Calculated properties

Q: What does hybrid DFT (HSE06) give for a Ga vacancy with added 3 H near the interface of Al2O3 on GaN(0001) (0.8 Å into the GaN from interface 1, the Ga face, (0001), of GaN against Al2O3) (remark: one site in one model; the defect moves or rebonds away from this site; includes a wider rearrangement of the stack; not checked against measurements)?
A: The binding energy (positive if bound) relative to 3 separate atoms of interstitial H 5.1 Å into the GaN (Fermi level at mid-gap of GaN) is 9.21 eV.